DFT results

- PtTaTe₄ (space group P2/m): optB88-vdW DOS near EF (about ±0.2 eV) 0.618 states/eV per atom
- GaAlNBi (space group Pmm2): PBE+D3(BJ) DOS near EF (about ±0.2 eV) 0.353 states/eV per atom
- Nb₂TaTe₆, atomically thin sheet: r2SCAN meta-GGA DOS near EF (about ±0.2 eV) 0.616 states/eV per atom
- NiAgCu2 (space group I-4m2), -2.4% uniaxial strain along [110]: DFT-LDA DOS near EF (about ±0.2 eV) 0.458 states/eV per atom, avg. Fermi velocity vF 5.980 10⁵ m/s, strain energy 4.093 meV atom⁻¹, uniaxial stress (tension positive) -4.772 GPa